Simulation summary

GdWN3 (P21/m) by DFT-r2SCAN => formation energy per atom -1.16 eV/atom